DFT results

| crystal | symmetry | system | method | remark | defect formation energy [eV] |
|---|---|---|---|---|---|
| Ge7Si3 | R3m | neutral V_Ge defect (site 3 of 7), 30-atom supercell, Ge-rich conditions | PET-OMat-S (machine-learned potential) | - | 2.33 |
| NaSbO3 | Fd-3m | neutral Sb_i defect, 40-atom supercell, elemental reference states | DFT (PBE) | - | 2.73 |
| GeSi2O6 | C2 | neutral Si_i defect, 36-atom supercell, elemental reference states | MACE-MPA-0 (machine-learned potential) | - | 1.60 |
| Ba2ZrTiO6 (barium zirconium titanium oxide) | Fm-3m | neutral O_i defect, 30-atom supercell, elemental reference states | DFT (PBE) | - | 1.49 |
| PtIn2 | Fm-3m | neutral Pt vacancy, 24-atom cell, In-rich | MACE-MPA-0 (machine-learned potential) | - | 0.53 |
| InGa4N5 (indium gallium nitride) | I-4 | neutral He_i defect, 30-atom supercell, elemental reference states | WC | doubtful: it includes the strain energy of another functional's geometry | 2.10 |
| NbS2 (niobium sulfide) | P6_3/mmc | neutral V_Nb defect, 24-atom supercell, S-rich conditions | SevenNet-0 (machine-learned potential) | doubtful: it includes the strain energy of another functional's geometry | 2.02 |
| ScAl3N4 (scandium aluminum nitride) | Pm-3m | neutral V_Al defect, 32-atom supercell, elemental reference states | optB86b-vdW | doubtful: it includes the strain energy of another functional's geometry | 6.84 |
| MgCdZn4O6 (magnesium cadmium zinc oxide) | Cm | neutral Cd_Zn defect (site 2 of 4), 36-atom supercell, elemental reference states | r2SCAN meta-GGA | doubtful: it includes the strain energy of another functional's geometry | 0.77 |
| CdZnSe2 | R3m | neutral Se vacancy (next to 1 Cd and 3 Zn), under +2% of biaxial strain in the (0001) plane ({111} on the underlying cubic axes), 28-atom cell, from the pure elements | DFT (PBEsol) | - | 3.07 |
| PbGeCSi | R3m | neutral V_Si defect, 28-atom supercell, elemental reference states | SevenNet-0 (machine-learned potential) | - | -0.07 |
| GaSb (gallium antimonide) | - | neutral V_Ga defect, 32-atom supercell, Sb-rich conditions | DFT (PBEsol) | - | 1.82 |
| L11 PtCu | R-3m | neutral Pt vacancy, 32-atom cell, Cu-rich | DFT (PBEsol) | - | 1.72 |
| PtPd2Ni3Si3 | Amm2 | neutral Pd vacancy, 36-atom cell, from the pure elements | DFT (PBEsol) | - | 1.81 |
| Sn4Ge5Si5 | P1 | neutral Li_i defect, 28-atom supercell, elemental reference states | DFT (PBE) | doubtful: it includes the strain energy of another functional's geometry | 0.21 |
| spinel Ga2CdO4 | - | neutral V_Ga defect, 28-atom supercell, elemental reference states | DFT (PBEsol) | - | 9.05 |
| zinc-blende AlN | - | neutral N_i defect, 54-atom supercell, Al-rich conditions | MACE-MPA-0 (machine-learned potential) | - | 7.24 |
| In3AlN4 | Pm | neutral N vacancy (site 1 of 4), 32-atom cell, from the pure elements | PBE+D3(BJ) | doubtful: it includes the strain energy of another functional's geometry | 2.57 |
| Sr2TiSnO6 (strontium titanium tin oxide) | I4/m | neutral V_O defect (6-fold site), 30-atom supercell, elemental reference states | MACE-MPA-0 (machine-learned potential) | - | 4.73 |
| LaPt3Si | Pm | neutral La vacancy, 30-atom cell, from the pure elements | r2SCAN meta-GGA | - | 4.52 |
| Zn2SiGeAs4 | I-4 | neutral V_Zn defect (site 1 of 2), 40-atom supercell, elemental reference states | revPBE+D3(BJ) | doubtful: it includes the strain energy of another functional's geometry | 2.03 |
| ZnSiPAs | R3m | neutral As_Zn defect, 28-atom supercell, elemental reference states | DFT-LDA | - | 2.00 |
| KLiTa2O6 | R3 | neutral O vacancy (4-fold site), 30-atom cell, from the pure elements | DFT (PBEsol) | - | 6.08 |
| HfTi2NbN4 (hafnium titanium niobium nitride) | P-1 | neutral V_N defect (next to 2 Hf, 1 Nb and 3 Ti), 32-atom supercell, elemental reference states | r2SCAN meta-GGA | - | 2.98 |
| Fe4Si3Ge | R3 | neutral Si-on-Fe antisite (next to 6 Fe, 1 Ge and 6 Si), 32-atom cell, from the pure elements | r2SCAN+rVV10 | doubtful: it includes the strain energy of another functional's geometry | 0.87 |
| ZnCd2S2Se | P3m1 | neutral V_Se defect (site 2 of 2), 36-atom supercell, elemental reference states | DFT (PBEsol) | - | 1.99 |
| tsumoite (BiTe) | - | neutral C_i defect, 36-atom supercell, Bi-rich conditions | DFT-LDA | doubtful: it includes the strain energy of another functional's geometry | 5.11 |
| Ta-Nb-Al compound TaNb2Al9 | Immm | neutral V_Nb defect, 36-atom supercell, elemental reference states | SevenNet-0 (machine-learned potential) | - | 1.79 |
| PbSi4C5 | I-4 | neutral V_Si defect, 30-atom supercell, elemental reference states | DFT (PBEsol) | - | 8.00 |
| FeSi-type CoGe | - | neutral Ge_Co defect, 32-atom supercell, Co-rich conditions | PET-OMat-S (machine-learned potential) | - | 3.45 |
| HfZrTi2O8 (hafnium zirconium titanium oxide) | I-4 | neutral V_Ti defect (site 2 of 2), 24-atom supercell, elemental reference states | DFT (PBEsol) | doubtful: it includes the strain energy of another functional's geometry | 15.25 |
| Li2TaNbS6 (lithium tantalum niobium sulfide) | R3 | neutral Nb_Li defect (site 2 of 2), 30-atom supercell, elemental reference states | DFT-LDA | doubtful: it includes the strain energy of another functional's geometry | 0.07 |